Simulation summary

Q: What does r²SCAN give for CaPt4Si2 (P42/mnm)?
A: The compression modulus is 183 GPa.

Q: What does r²SCAN+U give for Cu3MgFe2O8 (C2/m)?
A: The compression modulus is 185 GPa.

Task: estimate the r²SCAN result for LiNdTi2O6 (Pmc2_1).
Answer: compression modulus 142 GPa

Q: What does r²SCAN give for Ca3Ir (Pnma)?
A: The compression modulus is 37 GPa.

Q: What does r²SCAN give for YZnPO (R-3m)?
A: The compression modulus is 108 GPa.

Task: estimate the r²SCAN result for Lu7Y8InO16(O2)8 (Cm).
Answer: compression modulus 165 GPa

Task: estimate the r²SCAN result for HfTi2Ge (P4_2/n).
Answer: compression modulus 127 GPa

Q: What does r²SCAN give for A15 Nb3Bi?
A: The compression modulus is 168 GPa.

Task: estimate the r²SCAN result for CrRu3 (P6_3/mmc).
Answer: compression modulus 243 GPa

Task: estimate the r²SCAN result for hafnium(I) chloride (HfCl) (R-3m).
Answer: compression modulus 32 GPa

Q: What does r²SCAN give for TaMo3B2C2 (Amm2)?
A: The compression modulus is 331 GPa.

Task: estimate the r²SCAN result for praseodymium oxytelluride (Pr2O2Te) (I4/mmm).
Answer: compression modulus 76 GPa

Task: estimate the r²SCAN result for Ti2Ga3 (P4/m).
Answer: compression modulus 119 GPa

Q: What does r²SCAN+rVV10 give for chalcopyrite cadmium silicon diarsenide (I-42d)?
A: The compression modulus is 71 GPa.

Task: estimate the r²SCAN+rVV10 result for ScHf5N4 (C2/m).
Answer: compression modulus 206 GPa

Q: What does r²SCAN+rVV10 give for dysprosium oxysulfate (Dy2O2(SO4)) (C2/c)?
A: The compression modulus is 144 GPa.

Q: What does r²SCAN give for W3B (Cmcm)?
A: The compression modulus is 333 GPa.

Q: What does r²SCAN give for Ti6GaSi (P-6m2)?
A: The compression modulus is 133 GPa.

Task: estimate the r²SCAN result for MgCu5Ga7 (Imm2).
Answer: compression modulus 101 GPa

Q: What does r²SCAN+rVV10 give for Sc4GeTe4 (C2/m)?
A: The compression modulus is 51 GPa.

Q: What does r²SCAN give for Ca2Ga3 (Cmcm)?
A: The compression modulus is 42 GPa.

Q: What does r²SCAN give for Mg2Cd3In6 (P-1)?
A: The compression modulus is 45 GPa.

Q: What does r²SCAN give for La3BiTe2 (Cmmm)?
A: The compression modulus is 56 GPa.

Q: What does PBEsol give for Nb36Ga17C18As (P-6m2)?
A: The compression modulus is 192 GPa.